Simulation summary

Task: estimate the r2SCANh result for Ba2CaSrTe4 in P2/m, monoclinic.
Answer: volume per atom 39 Å³ per atom

Task: estimate the GGA-PBEsol result for InRu4Sc5 in P4/mmm, tetragonal.
Answer: volume per atom 17 Å³ per atom